Ta4SnC2Se in No. 187, +3% strain applied along the [1-100] axis | r2SCAN | density of states within about 0.2 eV of the Fermi level: 0.330 states/eV per atom | uniaxial stress, positive in tension: 4.920 GPa
LaAuCuGa2 in No. 129, (001) in-plane biaxial strain of +1%, no out-of-plane cell relaxation | PBEsol+D3(BJ) | density of states within about 0.2 eV of the Fermi level: 0.604 states/eV per atom
MnRhCoGe in No. 216 | LDA | density of states within about 0.2 eV of the Fermi level: 0.383 states/eV per atom | mean Fermi velocity: 4.599 10⁵ m/s | spin polarisation near the Fermi level: 33.37 % | shear modulus (Hill average): 78.97 GPa | Young's modulus (Hill average): 213.2 GPa | elastic constant C11: 299.4 GPa
Sc4Zr2Al2SiC in No. 139, -1.2% strain applied along the [100] axis | r2SCAN | density of states within about 0.2 eV of the Fermi level: 0.444 states/eV per atom | energy relative to the unstrained cell: 1.193 meV/atom | uniaxial stress, positive in tension: -1.496 GPa